La7In3 (space group Cmmm) was studied in r2SCAN+rVV10, where its E_form equals -0.4 eV/atom.